According to r2SCAN meta-GGA, zinc titanium nitride (ZnTi15N16) (Im-3m, #229) has a net magnetic moment μ of 0.00 μ_B/atom.